First-principles data

r2SCAN+rVV10 predicts that a single Mg adatom on F-terminated Si(111) (one F per surface Si atom) (remark: an idealized termination) has a shortest distance to an F atom at the transition state of the lowest-barrier hop of 2.00 Å, an adatom height at the transition state of the easiest hop, relative to the clean surface's outermost atom of 1.14 Å and an absolute Hirshfeld spin moment of the adatom at the saddle point of the easiest hop of 0.81 Bohr magnetons.